Calculated properties

1. single-layer WSSe (S side down)/Ti (0001): r²SCAN+rVV10 (remark: the sheet didn't stay whole) unrelaxed work of separation 2.31 J/m², spacing 2.01 Å, work function of the contact 4.66 eV, change of vacuum level on adding the sheet -0.646 eV
2. In<sub>x</sub>Al<sub>1−x</sub>N (x = 0.25)–GaN heterointerface, pseudomorphic on GaN(10−10): HSE06 with spin–orbit coupling computed second layer's gap 3.22 eV
3. TiO<sub>2</sub> (100) (P4<sub>2</sub>/mnm)/GeO<sub>2</sub> (100) (P4<sub>2</sub>/mnm) heterointerface: r²SCAN+rVV10 with HSE06 band edges valence offset (film less substrate) 0.219 eV, conduction offset (film less substrate) -0.156 eV
4. Pm-3m BaNbO3(111) on R-3c AlF3(0001), fit 4: r²SCAN+rVV10 (remark: this method failed a lab check: work of separation) work of separation 2.33 J/m²
5. LiHf3Re2 (P4/nmm): DFT (r2SCAN) shear modulus 64 GPa, Young's modulus 170 GPa
6. SrMg<sub>2</sub>N<sub>2</sub> (0001) (P-3m1)/Ba<sub>2</sub>BiSbO<sub>6</sub> (0001) (R-3) heterointerface: r²SCAN+rVV10 with HSE06 band edges valence offset (film less substrate) 1.25 eV, conduction offset (film less substrate) 1.49 eV
7. film of Hf<sub>5</sub>Te<sub>4</sub> (100) (I4/m) on C (111) (Fd-3m), coincidence cell 4: r²SCAN+rVV10 shortest distance across 2.09 Å
8. InGaAs<sub>2</sub> (100) (P-4m2) [zincblende (110)]/AlInAs<sub>2</sub> (100) (P-4m2) [zincblende (110)] heterointerface: r²SCAN+rVV10 with HSE06 band edges valence offset (film less substrate) 0.305 eV, conduction offset (film less substrate) -0.534 eV
9. film of GeTe (110) (Fm-3m) on ZrSiO<sub>4</sub> (100) (I4<sub>1</sub>/amd): r²SCAN+rVV10 work of separation 0.697 J/m², shortest distance across 2.03 Å, interface dipole 0.133 eV
10. antiferrodistortive SrTiO<sub>3</sub>, partner: Ag(001): r²SCAN+rVV10 work of adhesion to Ag(001) by r2SCAN+rVV10 1.07 J/m²
11. film of WB (001) (I4<sub>1</sub>/amd) on TiC (100) (Fm-3m): r²SCAN+rVV10 work of separation 4.76 J/m², shortest distance across 2.10 Å, contact potential 0.165 eV
12. AlAs<sub>1−x</sub>P<sub>x</sub> (x = 0.9375)–ZnS<sub>1−x</sub>Te<sub>x</sub> (x = 0.5) heterointerface, pseudomorphic on GaAs<sub>0.8125</sub>P<sub>0.1875</sub>(110): HSE06 with spin–orbit coupling (remark: this method failed a lab check: barrier for electrons) electron barrier from the first layer into the second 0.497 eV